We ran r2SCAN+rVV10 on glassy zinc germanium tungsten oxide (Ge/(Zn+Ge+W) = 0.3, W/(Zn+Ge+W) = 0.2) (remark: a learned potential made the glass) and found that its clamped-ion relative permittivity is 3.61 and its static dielectric constant (electronic + ionic) is 11.8.
We ran r2SCAN+rVV10 on glassy lanthanum aluminum barium oxide (Al/(La+Al+Ba) = 0.29, Ba/(La+Al+Ba) = 0.1) (remark: a learned potential made the glass) and found that its harmonic specific heat at 500 K is 0.429 J g⁻¹ K⁻¹ and its harmonic specific heat at 600 K is 0.441 J g⁻¹ K⁻¹.
When a Nb dopant on a Si site (Nb_Si) in glassy SiO2 (site-to-site average) is calculated with hybrid DFT (HSE06) (remark: this method failed its lab check; a learned potential made the glass; HSE06 spreads holes too much in silica), the effective U for charge state 0 is 2.13 eV.
When glassy hafnium tantalum zirconium lanthanum oxide (Ta/(Hf+Ta+Zr+La) = 0.12, Zr/(Hf+Ta+Zr+La) = 0.1, La/(Hf+Ta+Zr+La) = 0.08) is calculated with r2SCAN+rVV10 (remark: a learned potential made the glass; this method failed its lab check; its conductivities tend to be low), the Allen-Feldman thermal conductivity at 100 K is 0.406 W/(m K), the Allen-Feldman thermal conductivity at 150 K is 0.559 W/(m K), the Allen-Feldman thermal conductivity at 200 K is 0.676 W/(m K), the Allen-Feldman thermal conductivity at 250 K is 0.762 W/(m K), the Allen-Feldman thermal conductivity at 400 K is 0.902 W/(m K) and the Allen-Feldman thermal conductivity at 500 K is 0.946 W/(m K).
We ran r2SCAN+rVV10 on glassy AlSiON (28.9 at.% Al, 12.4 at.% Si, 39.9 at.% O and 18.8 at.% N) (remark: a learned potential made the glass) and found that its clamped-ion relative permittivity is 3.22 and its static dielectric constant (electronic + ionic) is 8.59.
We ran DFT (r2SCAN) on melt-quenched amorphous Ni-Ir-P-Ta (18 at.% Ir, 18 at.% P and 9 at.% Ta, balance Ni) (remark: a learned potential made the glass) and found that its harmonic specific heat at 500 K is 0.272 J g⁻¹ K⁻¹ and its harmonic specific heat at 600 K is 0.275 J g⁻¹ K⁻¹.
We ran DFT (r2SCAN) on glassy SiLaTaON (16.5 at.% Si, 14.2 at.% La, 7.7 at.% Ta, 37.6 at.% O and 24 at.% N) (remark: a learned potential made the glass) and found that its calculated electronic band gap taking tail states into account is 2.992 eV.
We ran r2SCAN+rVV10 on glassy tantalum hafnium barium oxide (Hf/(Ta+Hf+Ba) = 0.2, Ba/(Ta+Hf+Ba) = 0.18) (remark: a learned potential made the glass) and found that its dens. is 7.395 g/cm³, its Young's modulus is 83.304 GPa, its mean cationic coordination number ⟨CN⟩ is 6.134, its average bond length is 2.195 Å and its per-atom formation energy is -3.245 eV atom⁻¹.
We ran DFT (r2SCAN) on melt-quenched amorphous Fe-Co-Hf (30 at.% Co and 18 at.% Hf, balance Fe) (remark: a learned potential made the glass) and found that its harmonic specific heat at 100 K is 0.188 J g⁻¹ K⁻¹, its harmonic specific heat at 150 K is 0.244 J g⁻¹ K⁻¹, its harmonic specific heat at 200 K is 0.271 J g⁻¹ K⁻¹, its harmonic specific heat at 250 K is 0.286 J g⁻¹ K⁻¹, its harmonic specific heat at room temperature is 0.295 J g⁻¹ K⁻¹ and its harmonic specific heat at 400 K is 0.304 J g⁻¹ K⁻¹.
We ran r2SCAN+rVV10 on amorphous As30Ge24S26Se20 (remark: a learned potential made the glass) and found that its harmonic specific heat at 500 K is 0.378 J g⁻¹ K⁻¹ and its harmonic specific heat at 600 K is 0.381 J g⁻¹ K⁻¹.
When O on N's site in amorphous AlN (mean over sites, Fermi level at the valence band's top, against O2 molecules and N2 molecules) is calculated with DFT (r2SCAN) (remark: the same calculation in HSE06 failed its lab check in oxides; a learned potential made the glass), the defect formation energy (q = +1) is -4.03 eV, the defect formation energy (q = 0) is -1.74 eV and the defect formation energy (q = -1) is 0.58 eV.
We ran DFT (r2SCAN) on glassy SiBAlON (32.9 at.% Si, 5.2 at.% B, 2 at.% Al, 26.3 at.% O and 33.5 at.% N) (remark: a learned potential made the glass) and found that its total dielectric constant (electronic + ionic) is 6.333.